Calculated properties

At the r²SCAN level, Ba7Ir6O19 [C2/m] (remark: has imaginary modes; may be too low, without LO-TO splitting) shows a high-frequency edge of the phonon DOS of 688 cm^-1.
According to r2SCAN+U, MgCoTeO6 [P-31c] has a high-frequency edge of the phonon DOS of 729 cm^-1, a highest zone-centre LO frequency of 726 cm^-1, a first moment of the normalized phonon density of states of 421 cm^-1, a first-moment Debye temperature of 807 K, a maximum phonon gap of 16 cm^-1 and a zero-point energy of 78.3 meV/atom.